First-principles data

* η-Ti$_3$N$_2$(11$\bar{2}$0) surface, 6.0 Å slab: PBEsol surface energy 2.90 J m⁻²
* CoGeO3 in C2/c, (001) surface, 9.9 Å film: r²SCAN valence band maximum below the vacuum level 5.79 eV
* GaAlAs$_2$ in P3m1, Sn at the Ga position (site 1 of 3), 1 in every 12 substituted: HSE06 (remark: doubtful: it includes the strain energy of another functional's geometry) substitution energy 1.78 eV
* RbMg$_4$Sb$_3$ in R$\bar{3}$m, neutral Sb vacancy (4-fold site), 32-site supercell, all Δμ = 0 relative to the elemental phases: LDA E$_{form}$ 2.56 eV
* ScCr$_6$Ge$_6$(10$\bar{1}$1) surface in P6/mmm, 7.6 Å slab: r²SCAN+rVV10 (remark: doubtful: the cells may be in different spin or electronic states, so their differences needn't come from the stated change) net magnetization 0.55 Bohr magnetons per atom
* WRu$_2$Si(110) surface in P4/mmm, 4.0 Å slab: MVS calculated band gap 0.00 eV
* MgRh$_2$Si(110) surface in Fm$\bar{3}$m, 6.3 Å slab: HSE06 electronic DOS in a window of about ±0.2 eV centered on the Fermi energy 0.335 states/eV per atom
* Ga$_4$As$_3$Bi in P$\bar{4}$3m: HSE06 calculated band gap 0.32 eV
* Ta6Co7 in R-3m: HSE06 (remark: doubtful: it includes the strain energy of another functional's geometry) formation enthalpy 0.15 eV atom⁻¹
* Rb$_3$PtH$_5$ in P4/mbm, neutral H vacancy (6-fold site), 36-site supercell, all Δμ = 0 relative to the elemental phases: r²SCAN E$_{form}$ 1.08 eV
* Sc$_5$ZrRu$_6$ in C2/m: SOGGA electronic DOS in a window of about ±0.4 eV centered on the Fermi energy 0.872 states/eV per atom
* Cu$_{11}$Sb$_3$ in Pm, neutral Sb-on-Cu antisite (site 1 of 11), 28-atom cell, Cu-rich growth conditions: PBEsol E$_{form}$ 1.52 eV
* B20 NiSi in P213, Ga substituting for Si, 25% Ga: r²SCAN electronic DOS in a window of about ±0.4 eV centered on the Fermi energy 0.294 states/eV per atom
* Co$_3$PtCu$_3$(11$\bar{2}$0) surface in R3m, 6.4 Å slab: PBEsol net magnetization 0.80 Bohr magnetons per atom
* Ca$_2$Rh in Fm$\bar{3}$m: r²SCAN unit cell dimension a 6.879 angstrom, D$_{calc}$ 3.735 g/cm3, mean nearest-neighbor separation 2.979 angstrom, shortest nearest-neighbor distance 2.979 angstrom
* GaGe$_2$Sb(110) surface in I$\bar{4}$2d, 6.3 Å slab: HSE06 (remark: doubtful) electronic DOS in a window of about ±0.2 eV centered on the Fermi energy 0.170 states/eV per atom
* Ti$_2$NbTa$_2$C$_5$ in R$\bar{3}$m, Mg at the Ti position, 1 in every 8 substituted: HSEsol electronic DOS in a window of about ±0.4 eV centered on the Fermi energy 0.216 states/eV per atom
* Y$_2$AgGa$_9$ in P4/mmm, neutral Ag-on-Y antisite, calculated in a cell of 24 atoms: PBEsol electronic DOS in a window of about ±0.4 eV centered on the Fermi energy 0.367 states/eV per atom
* Ga$_2$GeO$_5$ in Pnnm: LDA (remark: doubtful: it includes the strain energy of another functional's geometry) formation enthalpy -2.06 eV atom⁻¹
* Chevrel-phase SrMo$_6$S$_8$, Br at the S position (3-fold site), 1 in every 16 substituted: OFR2 electronic DOS in a window of about ±0.4 eV centered on the Fermi energy 0.467 states/eV per atom
* CoCu$_8$(001) surface in I4/mmm, 5.3 Å slab: HSE12s calculated band gap 0.00 eV
* Ti$_5$Ge$_3$N in P6$_3$/mcm, C at the N position, 1 in every 4 substituted: HSE06 (remark: doubtful: the average over energy may be far from the value at the Fermi level itself, and can even change the other way) electronic DOS in a window of about ±0.4 eV centered on the Fermi energy 0.412 states/eV per atom
* CrAl in Imma, (110) surface, 11.0 Å film: TASK (remark: doubtful) work function Φ 4.21 eV
* Ta$_2$Mo$_2$S$_5$Se$_3$ in P3m1, neutral Se vacancy (site 2 of 3), calculated in a cell of 48 atoms: r²SCAN+D3(BJ) (remark: doubtful: the cells may differ in a second way, such as a distortion that only some of them made, so their differences needn't come from the stated change) electronic DOS in a window of about ±0.4 eV centered on the Fermi energy 0.393 states/eV per atom